Simulation summary

formula; space group; system; method; volume [Å³ per atom]
Sn5Si3; P3m1; -; PW91; 30.4
BiSbTe3; R-3m; -1.5% uniaxial strain along [1-100]; PET-OMAD-S+D3(BJ) (machine-learned potential); 30.4
TiWO5; Pmma; -; CHGNet 0.3.0 (machine-learned potential); 12.1
TiSi3O8; P-4m2; Pmm2 order; r2SCAN meta-GGA; 18.6